Simulation summary

## O vacancy with Mg in place of Hf beside it near the interface of amorphous HfO2 on amorphous In2O3, d_int = 0.6 Å (in a-In₂O₃, from interface #1)
HSE06 results
remark: one site in one model; the glass itself may hold the carrier; a nearby site is lower; a lower state of another sort isn't counted; involves a charge at which the stack's own anions bond to each other; this method missed its lab check
transition level above valence band of amorphous In2O3 (+2/0): 1.43 eV